With ωB97X-D3(BJ), we obtain for gaseous WH3 (name: tungsten trihydride) a net atomic charge of tungsten in the Hirshfeld scheme of 0.37 e, a Hirshfeld charge on each H atom of -0.12 e, a Hirshfeld atomic spin population of tungsten of 2.92 and a Hirshfeld spin density on each hydrogen atom of 0.03.
Calculations on a Ti-on-B substitution (Ti_B) in Al7BN8 (Cm, No. 8) (alloy with an ordered atomic arrangement) with HSE (remark: this method missed its lab check) yield a most positive stable charge state of 1 e and a q_min (lowest stable charge state) of -1 e.
With r2SCAN+rVV10, we obtain for a vacancy of Cl in free-standing monolayer ZrNCl (β) a preferred charge state when the Fermi level lies at the middle of the band gap of 1 e.
Calculations on a freestanding nanowire (growth direction [100], diameter 0.45 nm) of AlCo (Pm-3m, No. 221) (modeled as a periodic Al2Co2 cell of 4 atoms) with GGA-PBEsol (remark: this method missed its lab check on elements' work functions) yield a workfunction ϕ of 3.97 eV.
With LAK on r2SCAN geometries, we obtain for a Ga atom (bonded to 4 O; 3.94 Å from the defect) at interstitial H (charge -1; as a hydroxyl; nearest metals Zn at 2.4 Å, Zn at 2.4 Å, Ga at 2.7 Å, In at 3.0 Å and Zn at 3.4 Å) in a-InGaZnO4 at a low density of 5.24 g/cm³ (remark: such values missed their lab check; a learned potential made the glass; metals trap two of the electrons, and in HSE06 such forms are almost never as stable as charge +1; includes a lasting rearrangement of the glass; the sign means little, as η is near 1) a ⁷¹Ga quadrupolar coupling constant C_Q of -19.5 MHz.
With transition-state theory on r2SCAN+rVV10, we obtain for the reaction [C4H7O2]* + Mo(CO)6 → [C4H7O2]Mo(CO)5* + CO at a full inhibitor layer of butanoic acid (bound by nPrCOOH + NH2* → C4H7O2* + NH3; 4.3 per nm²), less one molecule per cell, on amorphous Si3N4 with surface densities of 4.3 NH2 and 4.3 NH per nm² (supercell area 1.16 nm², p_gas = 10 Pa) (remark: not checked against measurements; its edge-sharing tetrahedra may be unusually reactive; one patch of a glass that a learned potential made; the slab has a lower form; with estimated vibrations) an Arrhenius Ea of the reaction from the adsorbed state at 250 °C of 1.40 eV, a log10 of the frequency factor for reaction of the adsorbed molecule in s⁻¹ at 250 °C of 12.3, a log k (base 10, k in s⁻¹) for the surface reaction from the adsorbed state at 250 °C of -1.1, a log10 of the reverse rate constant in s⁻¹ at 250 °C of 8.2 and a log10 of the reaction probability at 250 °C of -12.4.
Calculations on the reaction SiH2* → SiH* + H* (decomposition of an adsorbed fragment; the group's H moves to a surface Ge atom that is bonded to its site) bridging neighbouring atoms of two dimers in one row (Ge and Ge) on Si(001) 2×1 surface with the first layer replaced by Ge, without co-adsorbates (in-plane supercell area 2.36 nm²) with r2SCAN+rVV10 (remark: this method missed its lab check on barriers; the reference surface relaxed to a lower form) yield a reaction barrier of 1.21 eV and an Ea,rev of 0.82 eV.
Calculations on the HF2⁻-induced splitting of the Sn–O bond in a water-solvated tin silicate cluster (Sn(OH)3-OSi(OH)3) (explicit solvation by 3 further H2O, 1 mol dm⁻³ etchant, mechanism in which the metal first coordinates the new ligand) with LC-ωPBE-D3(BJ)/SMD//B3LYP-D4 (remark: this method missed its lab check; includes the metal's uptake of water; the metal may hold too few waters; forms with a further bridge, which can be much lower, were left out) yield a ΔG(separated reactants → reactant complex) at 25 °C of -47.4 kJ/mol, a Gibbs energy of activation Δ‡G for TS1 measured from the isolated reactants (formation of the Sn-F bond, 25 °C) of -10.8 kJ/mol, a relative Gibbs energy of intermediate 1 (bond intact, new group other than H2O on the metal center, 25 °C, separated reactants = 0) of -75.2 kJ/mol, a relative free energy of TS2 at 25 °C (Sn-F bond formation, separated reactants taken as zero) of -26.3 kJ/mol, a G(INT2) − G(separated reactants) at 25 °C (bond intact, new non-aqua ligand on the metal) of -90.6 kJ/mol and a free energy at 25 °C of the third activated complex (2 hydrogen transfers) with the separated reactants taken as zero of -64.2 kJ/mol.
Calculations on an S atom (bonded to 3 O and C) of intact adsorbed MeSO3H on dehydrated a-SiO2 (strained, exposed Si sites, 1.4 free OH nm⁻²) (areal coverage of 0.69 per square nanometer) with PBEsol ΔSCF on r2SCAN+rVV10 geometries (remark: its lab check passed, but had no case like this; one small patch, and a learned potential made the glass; the surface is metastable, as it has a lower form; at best metastable, as a reacted form is lower) yield a S 2p3/2 core-level binding energy (CLBE, from the surface's pre-adsorption vacuum level, aligned to one measured peak) of 175.35 eV.
With transition-state theory on r2SCAN+rVV10, we obtain for the reaction Ti-O + H2 → Ti-H + H-O of one molecule with one Ti-O bond in amorphous TiO2 (at one 2.22 Å bond picked as typical, with the attacked Ti bonded to 6 O, and the leaving O to 4 Ti at angles of 101°, 109° and 141° to the bond) (remark: not checked against measurements; a learned potential made the glass; other bonds change too; the search is unsure in glasses with a metal; reducing the cations instead may be far more favourable; no tunnelling or back reaction) a log10 of the rate constant in s⁻¹ from the pre-reaction complex at 400 °C of -0.8 and a log10 of the rate constant in s⁻¹ from the pre-reaction complex at 900 °C of 4.7.
Calculations on Ga2Se3 (monolayer, structure type α-In2Se3) (biaxial strain ε = +2%, relaxation started from a polar configuration, tetrahedrally coordinated metal below and octahedrally coordinated metal above) with PBEsol with spin-orbit coupling (remark: not checked against measurements) yield a top of the valence band at 0.33 of the distance from Γ to M referred to the vacuum level above of -6.149 eV and a zone-center conduction-band minimum (CBM) measured from the upper-surface vacuum level of -5.277 eV.
With transition-state theory on r2SCAN+rVV10 (no better than guessing on published processes), we obtain for the initial uptake of HfCl4 with no inhibitor on bare NiAl(110) against amorphous SiO2 terminated by 4.1 OH per nm² (p_precursor = 10 Pa) (remark: this method missed its lab check on sticking probabilities; first steps on ideal surfaces, not a film's selectivity; one patch of a glass that a learned potential made; the slab has a lower form; this approach missed its lab check on selectivity; uptake on NiAl(110) may be too high) an orders of magnitude in uptake-rate ratio, NiAl(110) over SiO2, at 150 °C of 0.0.
With r2SCAN+rVV10, we obtain for MoCl5 adsorbed on a full inhibitor layer of (dimethylamino)trimethylsilane (bound by SiMe3(NMe2) → SiC5H14N* + ½ H2; 1.8 per nm²), less one molecule per cell, on bare platinum(111) (in-plane cell area 1.67 nm²) (remark: not checked against measurements) an E_ads of the molecule (negative = bound) of -3.71 eV.
Calculations on free-standing HfO2(111) (cubic P-43m parent phase, thickness of 5 cation layers) (at -3% biaxial strain, bare, held to its symmetry) with r2SCAN+rVV10 (remark: not checked against measurements; keeps its phase only while its symmetry is held; the k-mesh can miss a band edge) yield an electron affinity of the P+ face measured from the bulk EC of 2.45 eV and a bulk-based EA of the negatively polarized surface of 3.04 eV.
Calculations on CH3CH(CH3)NCHCH3 adsorbed on Ni/Si-terminated NiSi(111) with detailed balance with unit sticking on optB88-vdW//rev-vdW-DF2 (remark: the same calculation in rev-vdW-DF2 missed its lab check on binding energies) yield a log10 of the rate constant for desorption in s⁻¹ at 200 °C of -3.5, a log10 of the rate constant for desorption in s⁻¹ at 300 °C of 0.4 and a log10 of the rate constant for desorption in s⁻¹ at 400 °C of 3.2.
With ωB97M(2) with measured sublimation enthalpies and rev-vdW-DF2's formation energy of the solid, we obtain for the reaction 2 Rh(Me-amd)(CO)2(g) + 9 AlH3(N(CH3)3)(g) → Rh2Al9(s) + 2 CH3NC(CH3)NCH2(g) + 9 N(CH3)3(g) + 4 CO(g) + 29/2 H2(g) (Me-amd: N,N'-dimethylacetamidinate) (remark: the same calculation in ωB97M-V missed its lab check) a ΔH(298 K) of reaction of -0.33 eV.
With GGA-PBEsol, we obtain for Sr2TiO4 (Ruddlesden-Popper) (film orientation: (001), biaxial strain: -2%, SG: I4/mmm) (remark: not checked against measurements) a deformation energy vs. the unstressed lattice of 69.7 meV per formula unit and a mean biaxial stress (negative if compressive) of -6.2 GPa.
Calculations on C on S's site in free-standing monolayer 1T-ZrS2 with r2SCAN+rVV10 yield a preferred charge state when the Fermi level lies at the middle of the band gap of 0.00 e.
Calculations on the gas-phase reaction GaBr3 + NH3 → GaBr2(NH2) + HBr with CCSD(T)//ωB97M-V (remark: not checked against measurements; the saddle lies below the separated products; the barrier from the reactants' complex may be much higher) yield a one-step barrier height in enthalpy at 298 K with respect to the free reactants of 48.6 kJ/mol.
With DD-r2SCAN, we obtain for S on O's site in bixbyite In2O3 (Ia-3) (net spin 0 μB at charge +6 and 1 μB at charge +5) (remark: it has rearranged away from the named sites; the same atoms are lower as another defect; a lower electronic state was found; one charge is never the lowest (negative U); an unsure charge correction; from an extrapolated curve; such values missed their lab check) a relaxation energy in charge state +5, from the equilibrium geometry of charge state +6 of 2.58 eV.
Calculations on gaseous YI (name: yttrium monoiodide) with ωB97X-D3(BJ) yield a net atomic charge of yttrium in the Hirshfeld scheme of 0.23 e and a net atomic charge of iodine in the Hirshfeld scheme of -0.23 e.
With ωB97M-V//ωB97X-D3(BJ), we obtain for the reaction SnO⁺(g) → Sn(g) + O⁺(g) (remark: not checked against measurements; unsure, as CCSD(T) disagrees; an atom's spin-orbit lowering may be too small) a dissociation energy D_0 of 9.59 eV.
With DD-RSH-CAM, we obtain for interstitial H in rhombohedral Bi2Te3 (R-3m) (remark: a lower state may be missing; this method missed its lab check) a most positive stable charge state of 1 e and a q_min (lowest stable charge state) of -1 e.
With HSE06 (partly with r2SCAN force constants) + T-matrix and Boltzmann transport, we obtain for the N interstitial (N_i) in alpha-Al2O3 (R-3c, No. 167) (-3 charge state, 1 × 10²⁰ defects per cm³, at 300 K within the relaxation time approximation, excluding scattering by free carriers) (remark: the same calculation in r2SCAN missed its lab check on dopants that give free carriers; the defect's scattering is probably a little low) a cut-off frequency below which phonon modes account for 50% of the lattice heat conduction of 3.8 THz and a phonon mean-free-path threshold below which 50% of heat conduction occurs of 69 nm.
Calculations on the gas-phase dissociative ionization e⁻ + CoF2(NH2) → CoF(NH2)⁺ + F + 2 e⁻ with CCSD(T)//ωB97X-D3(BJ) (remark: not checked against measurements; a ground state's spin is unsure) yield a thermochemical threshold at 0 K of 12.87 eV.
With scalar-relativistic MP2, we obtain for the P–Cr pair (neutral atoms, isolated) (lowest-energy state found, classical scattering from the repulsive branch, as a function of c.m. collision energy) (remark: not checked against measurements; less sure, as one determinant describes the pair poorly) a transport cross section at 100 eV of 3.02 Å², a transport cross section at 300 eV of 1.82 Å², a transport cross section at 1000 eV of 0.865 Å² and a transport cross section at 3000 eV of 0.388 Å².
With HSE06 (partly with r2SCAN force constants) + T-matrix and Boltzmann transport, we obtain for a Ni-on-Ga substitution (Ni_Ga) in GaN (neutral defect with 3 unpaired electrons, directionally averaged) (remark: the same calculation in r2SCAN missed its lab check; leaves out scattering by the defect's spin or reorientation) a lattice thermal conductivity at 300 K for a defect concentration of 1 × 10¹⁷ cm⁻³ of 239 W/(m·K), a phonon heat conductivity for 1 × 10¹⁸ defects per cubic centimetre at 300 K of 238 W/(m·K), a κ_lat(300 K) at a defect concentration of 1×10¹⁹ cm⁻³ of 237 W/(m·K), a lattice thermal conductivity at 300 K for a defect concentration of 1 × 10²⁰ cm⁻³ of 223 W/(m·K) and a κ_lat(300 K) at a defect concentration of 1×10²¹ cm⁻³ of 157 W/(m·K).
With transition-state theory on optB88-vdW//r2SCAN+rVV10 (no better than guessing on published processes), we obtain for the initial uptake of bis(cyclopentadienyl)dihydridomolybdenum after the inhibitor bis(dimethylamino)dimethylsilane (100 Pa; a layer with a one-molecule gap in each cell wherever it stays) on bare W(110) versus amorphous Si3N4 with 4.3 NH2 and 4.3 NH per nm² (precursor at 10 Pa) (remark: r2SCAN+rVV10 missed its lab check on sticking probabilities; first steps on ideal surfaces, not a film's selectivity; one patch of a glass that a learned potential made; the slab has a lower form; this approach missed its lab check on selectivity; uptake on W(110) may be too high) a log10 of the relative uptake rate on W(110) versus Si3N4 at 150 °C of 18.5, a log10 of the relative uptake rate on W(110) versus Si3N4 at 250 °C of 16.1 and a log10 of the relative uptake rate on W(110) versus Si3N4 at 350 °C of 14.3.
With r²SCAN, we obtain for a Ga atom (neighbours O at 1.82, 1.86, 1.99 and 2.03 Å; nearest metal Ga at 2.81 Å; 1.82 Å from the defect) at an O vacancy (charge +1; the missing O was bonded to 3 Ga; nearest metals Ga at 1.6 Å, Ga at 1.8 Å, Ga at 2.1 Å, Ga at 3.2 Å and Ga at 3.9 Å) in amorphous InGaO_x (In/Ga = 1/5) (remark: a learned potential made the glass; this form is never the stable one in HSE06) a s contribution to the local spin moment in the PAW sphere of 0.034 electrons, a spin-up minus spin-down p occupancy of the atom's PAW sphere of 0.050 electrons and a d component of the site-projected spin magnetisation (PAW sphere) of 0.014 electrons.
With harmonic transition-state theory on RPBE//rev-vdW-DF2, we obtain for the reaction H2O* + Cl* → HCl* + OH* on Mo(321) a log10 of the forward rate constant in s⁻¹ at 200 °C, per site at unit coverages of 1.6, a log10 of the forward rate constant in s⁻¹ at 300 °C, per site at unit coverages of 3.4, a log10 of the forward rate constant in s⁻¹ at 400 °C, per site at unit coverages of 4.7 and a lg(k_rev/s⁻¹) at 300 °C, site-normalised, unit coverages of 12.4.
With r2SCAN-D4//ωB97X-D3(BJ), we obtain for the gas-phase dissociation SiMe2(nPr) → SiMe(nPr) + CH3 (remark: not checked against measurements) a dissociation energy at 0 K of 2.78 eV.
Calculations on the ligand transfer F* + TiCl4 → Cl* + TiFCl3, which hands Cl to a top La atom (originally bonded to 9 F) on LaF3 (0001) surface (1.33 nm² slab cell) with ωB97M-V//r2SCAN+rVV10 (remark: not checked against measurements) yield an adsorption energy before reaction (negative if bound) of -1.33 eV.